Computed values

Within vdW-DF, magnesium scandium nitride (MgSc2N) [P6_3/mmc] (-3% biaxial strain in the (0001) plane) is found to have an electronic density of states near the Fermi level (within about 0.2 eV) of 1.005 states/eV per atom. Within MACE-MPA-0 (machine-learned potential), Fe2Pd3Pt2Ni intermetallic [Pmm2] is found to have a G_Hill of 75.15 GPa, a Hill Young's modulus EH of 200.4 GPa, a Poisson's ratio (Hill) of 0.334, a longitudinal wave speed cL in a polycrystal of 4.843 km s⁻¹, a vt (polycrystal) of 2.420 km s⁻¹ and a θD from the mean sound velocity of 333.6 K. Within rVV10, zirconium molybdenum selenide (ZrMoSe4) [Cm] is found to have a V/N of 23.2 Å^3/atom. ordered Ta1.5Nb0.5O5 [Cm] was studied in DFT-PBEsol (remark: doubtful), where its electron effective mass m* equals 0.42 m_e. Within r2SCAN+D3(BJ), Cu2VSeO3 [Cm] is found to have a V/N of 14.3 Å^3/atom. Measurements on unstrained ZnGeAs2 (chalcopyrite, I-42d) find a band gap of 1.15 eV (300 K). Within DFT-HSE06, chalcopyrite zinc germanium arsenide [I-42d] (+0.8% uniaxial strain along [100]) is found to have a calculated bandgap of 0.99 eV. Pb5SnS5Te [P3m1] (-1% biaxial strain in the (0001) plane) was studied in DFT-HSE06, where its calculated direct band gap equals 0.878 eV. Nb2WMoCo8 [P3m1] was studied in SevenNet-l3i5 (machine-learned potential), where its lowest ω_opt(Γ) (< 0 if imaginary) equals 19.37 cm^-1.